First-principles data

According to rev-vdW-DF2, the formation of AlI2* and I* from AlI3* on the Al/Co-terminated CoAl(110) slab with CH2CHCH2 preadsorbed at a surface density of 3.3 nm⁻² (0.91 nm² cell) (remark: this method missed its lab check on clean surfaces' barriers; the barrier may be too high, as the path starts above the reactants' lowest state; the saddle has no imaginary mode on a rigid slab) has an energy barrier for the surface reaction from the adsorbed initial state of 1.33 eV, a saddle-point energy with respect to the gaseous reactant of -0.70 eV and a coverage-induced shift of the transition-state energy from its clean-surface value, both relative to the gas phase of 2.73 eV. According to r²SCAN+rVV10//rev-vdW-DF2, the reaction RuCp2* → Ru(Cp)* + (Cp)* on Ru(0001) precovered with 7.5 H per nm² (1.59 nm² cell) (remark: the same calculation in rev-vdW-DF2 missed its lab check on clean surfaces' barriers; DFT didn't follow the whole path) has a saddle-point energy with respect to the gaseous reactant of 0.16 eV. According to B3LYP-D4/C-PCM, the second transition state in the aqueous cleavage of the Si-Si bond of Si(OH)3-SiH2PH2 (a cluster model of phosphorus-doped silicon) by F⁻ (3 further explicit waters, etchant at 1 mol/L, associative path; at this point: Si-Si breaks and H transfer) has an internuclear distance of the scissile Si–Si bond to the leaving group of 3.325 Å and an imaginary frequency magnitude of 66 cm⁻¹. According to r²SCAN+rVV10//rev-vdW-DF2, Hf(NH3)Br2* → HfBr2* + NH3* on Hf/N-terminated HfN(100) (remark: the same calculation in rev-vdW-DF2 missed its lab check) has an energy barrier for the surface reaction from the adsorbed initial state of 0.83 eV. According to HSE, C on Ge's site next to interstitial F in diamond-cubic Ge [Fd-3m] (at the measured lattice, charge -1, C2v symmetry) (remark: the cell may be too small) has a ⟨d(C–Ge)⟩ (defect C, 4 neighbors, 64-site cell, 1 k-point) of 2.104 Å and a ⟨d(F–Ge)⟩ (defect F, 2 neighbors, 64-site cell, 1 k-point) of 2.144 Å. According to RPBE//rev-vdW-DF2, the reaction HCOOH* → COOH* + H* on Mo(110) precovered with 2.3 (EtCp) per nm² (1.75 nm² cell) (remark: not checked against measurements) has a reaction energy for separately adsorbed reactants and products of 0.06 eV. According to ωB97M-V/SMD//B3LYP-D4 with no outer waters, the aqueous conversion of [La(C2H4NO2)2(H2O)5]⁺ (capped square antiprismatic, singlet, ligand bound by 2 amine N and 2 carboxyl O) to [La(C2H4NO2)2(H2O)4]⁺ (dodecahedral, singlet, ligand bound by 2 amine N and 2 carboxyl O) (balanced by liquid water; ligand, in any protonation state: glycinate) (remark: not checked against measurements) has a ΔG°(25 °C) of 1.0 kJ/mol. According to r²SCAN, a boron–sulfur defect pair (B_Si–S_Si) in c-silicon (in its lowest form at each charge) has an E(0/+) - E_VBM of 0.51 eV, a pressure dependence of the (+1/0) level above E_V, d(E_T − E_V)/dP of -8 meV/GPa and a d(E_C − E_T)/dp, +1/0 level of -10 meV/GPa. According to r²SCAN+rVV10, an O atom (bonded to Ru, and to Ti of the surface; one of 2 alike) of intact adsorbed RuO4 on clean anatase TiO2(101) surface (coverage 0.86 per nm²) has an O-Ru bond distance of 1.70 Å, an O–Ti(surf) bond length of 2.45 Å and a vertical distance above the highest heavy atom of the adsorbate-free surface of 1.3 Å. According to PW6B95-D3(BJ)//ωB97X-D3(BJ), the gas-phase abstraction Ru(Me-amd)2(CO)2 + CH3 → Ru(CH3NC(CH2)NCH3)(Me-amd)(CO)2 + CH4 (Me-amd: N,N'-dimethylacetamidinate) (remark: the same calculation in ωB97M-V missed its lab check on transition metals' reaction enthalpies) has an enthalpy of reaction at 298 K of -47.5 kJ/mol. At the RPBE//r²SCAN+rVV10 level, the reaction N2H4(g) → NH2* + NH2* (dissociative adsorption; NH2 goes to the N atom and NH2 to the In atom) at two bonded surface atoms (bare In and bare N) on bare InN(10-10) surface (1.61 nm² cell) (remark: r2SCAN+rVV10 missed its lab check on barriers; a higher saddle may lie on the way) shows an activation barrier relative to the adsorbed state of 2.86 eV, an energy of the transition state above the separated reactants of 1.83 eV and a reverse barrier of 3.21 eV. According to RPBE//rev-vdW-DF2, NbBr5* → NbBr4* + Br* on H-precovered, Si-terminated NbSi2(10-12) (9.8 H/nm²) (1.53 nm² cell) (remark: the surface itself rearranges; the layer rearranges into a higher form than its reference, and a lower one may exist; it may split as it lands; the reactant is unbound in this method, so this means little) has an energy barrier for the surface reaction from the adsorbed initial state of 0.12 eV. According to HSE, Si on Hf's site next to W on Hf's site in HfZrO4 [Pc] (polar orthorhombic phase, Hf and Zr in alternate (001) planes, charge +1, spin 1/2, about C1 symmetry, nucleus: Zr with 7 O at 2.05 to 2.26 Å, 3.38 Å from the atom with the most spin) (remark: hardly checked against measurements for such a metal; the isotropic part is numerically unsure by about 3 MHz; the isotropic part lacks core polarization) has an isotropic component of the ⁹¹Zr hyperfine tensor of -19.2 MHz. According to ωB97X-D3(BJ), the gas-phase abstraction Ir(EtCp)(CO)2 + O → Ir(cyclo[C(CHCH3)CHCHCHCH])(CO)2 + OH has a 298 K reaction entropy at 1 bar of 38.4 J/(mol K) and a change in zero-point energy on reaction of -15.6 kJ/mol. According to GGA-PBEsol, the band of the bend of IrH bonded to 9 Ir (2 modes per cell) at the reacting site before the step Cl* + H* → HCl (earlier: HCl dissociates at a bond to H) on clean Ir(111) surface (1.0 nm² cell) (remark: not checked against measurements) has a per-cell infrared absorption intensity for light polarized normal to the surface of 0.1 km/mol. At the ωB97M-V/SMD//B3LYP-D4 level, ClO⁻ oxidation of the silicon–hydrogen bond of SiF3-H in aqueous medium (3 further explicit waters, etchant at 1 mol/L, multistep oxidation) (remark: this method missed its lab check) shows a relative Gibbs energy of intermediate 1 (adduct, 25 °C, separated reactants = 0) of -25.3 kJ/mol, a ΔG‡(TS2) with respect to the separated reactants for Si–O bond formation at 25 °C of -12.2 kJ/mol, a ΔG(separated reactants → adduct Int2) at 25 °C of -14.3 kJ/mol, a Gibbs energy of the third transition state relative to the separated reactants (H-O forms, Si-H breaks and O-Cl breaks, 25 °C) of 38.0 kJ/mol and a Gibbs free energy of the product complex relative to the separated reactants at 25 °C of -414.1 kJ/mol.